Simulation summary

At the GFN1-xTB (tight binding) level, AlB5P6 (space group Cm) shows an electron band mass of 0.17 mₑ.

According to PBEsol, rhombohedral Li2Sr6SbAsO12 (space group R-3, No. 148) (-0.8% biaxial strain in the (11-20) plane) has an electron band mass of 0.44 mₑ.

At the LDA level, trigonal MgZn5O6 (space group P3m1, No. 156) shows an electron band mass of 0.18 mₑ.

According to LDA, Ge3N4 (space group P31c) (+1% biaxial strain in the (0001) plane) has an electron band mass of 0.26 mₑ.

According to PBEsol, rhombohedral Ga2AlAs3 (space group R3, No. 146) has an electron band mass of 0.04 mₑ.

At the LDA level, glaserite-type K1.5Na0.5CrO4 (+1% uniaxial strain along [0001]) (remark: doubtful) shows an electron band mass of 4.72 mₑ.

At the PBEsol level, monoclinic ordered Sn0.5Si0.5O2 (space group P2_1/c, No. 14) (+2% uniaxial strain along [100], other dimensions held) shows an electron band mass of 0.27 mₑ.

According to GLLB-SC, T2-MgAl2C2 (space group P-3m1, No. 164) (+2.4% biaxial strain in the (0001) plane) has an electron band mass of 0.39 mₑ.

According to GFN1-xTB (tight binding), rhombohedral TiSi4C5 (space group R3m, No. 160) (-1% biaxial strain in the (0001) plane) has an electron band mass of 1.76 mₑ.

At the LDA level, γ-Zn3P2O8 (space group P21/c) shows an electron band mass of 0.42 mₑ.

At the r²SCAN level, Cd5ZnS5Se (space group P2) (-3% uniaxial strain along [001]) shows an electron band mass of 0.15 mₑ.

According to PBE, a sheet of Hf2TiS5Se has an electron band mass of 0.54 mₑ.